Calculated properties

## atomic H adsorbed on Ru(0001) precovered with 2.9 tmm per nm², 1.02 nm² cell, tmm: trimethylenemethane
rev-vdW-DF2 results
shortest interfacial H–Ru bond, adsorbate H to surface Ru: 1.87 Å